MnGeN2 in R-3m
functional: r2SCAN
remark: not the ground state
volume: 11 A^3/atom

Cu2CdGeTe4 in I-42m, -1.2% biaxial strain in the (001) plane
functional: r2SCAN
remark: doubtful: the gap is so narrow that the bands may be crossed or inverted
calculated direct gap E_g,dir: 0.150 eV